rev-vdW-DF2 gives the reaction SiH2Cl2* → SiH2Cl* + Cl* on Si-terminated CoSi2(111) precovered with 3.4 (EtCp) per nm² (1.49 nm² cell) (remark: this method missed its lab check on clean surfaces' barriers; the layer rearranges into a lower form than its reference; the layer has a lower arrangement that the search missed; only an estimate, as no saddle converged) a reverse activation barrier from the separately adsorbed products of 1.73 eV.

LAK with a full core hole on r2SCAN geometries predicts that an O atom (neighbours In at 2.08 Å (which has 5 O), Zn at 2.11 Å (4 O), In at 2.20 Å (5 O), In at 2.36 Å (6 O); 2.85 Å from the defect) at an O vacancy (charge 0; the missing O was bonded to 2 In and 1 Zn; nearest metals Zn at 1.7 Å, In at 2.1 Å, In at 2.5 Å, Zn at 2.7 Å and In at 3.0 Å) in a-In-Zn-O (cation ratio In:Zn = 5:1) (broadened by 1 eV, energy scale aligned to the experimental peak of ZnO) (remark: not checked against measurements; a learned potential made the glass; it may ionize in a larger cell) has an O K-edge σ_abs at peak 1 of 3 of 1.21 Mb, an O K-edge absorption cross section at the 2nd of 3 peaks of 0.57 Mb and an O K-edge XAS peak height (absolute cross section, 3rd of 3 peaks) of 0.38 Mb.

HSE06 ΔSCF on r2SCAN+rVV10 geometries gives a surface O atom (bonded to Si, and to Fe of the adsorbate; accepting an H bond from O; 0.5 Å below the adsorbate-free surface's top heavy atom) beside the adsorbed product of the step O-Fe(C5H5)* + O3 → O-Fe(C5H5O3)* (earlier: FeCp2 binds at O-H and loses Cp as CpH) on α-cristobalite SiO2(101) with 4.9 Q³ silanols/nm² (0.61 nm⁻² coverage) (remark: its lab check passed, but had no case like this; the product may have lower forms; less sure, as electrons probably drifted into a level that the hole pulls down) an O 1s core-level binding energy (CLBE, from the surface's pre-adsorption vacuum level, aligned to one measured peak) of 536.10 eV and an O 1s core-level shift with respect to the substrate line of -1.85 eV.

HSE06 ΔSCF on r2SCAN+rVV10 geometries predicts that a Zn atom (bonded to 2 Ge of the surface) of the adsorbed product of the step ZnEt* → Zn* + Et* (earlier: ZnEt2 dissociates at its bond to Et) on bare Ge(100) p(2×2) surface with tilted dimers (0.78 nm⁻² coverage) (remark: not checked against measurements; the product may have lower forms) has a Zn 2p3/2 binding energy shift with respect to the Zn atom bonded to 2 C in ZnEt2 vapour of -1.32 eV.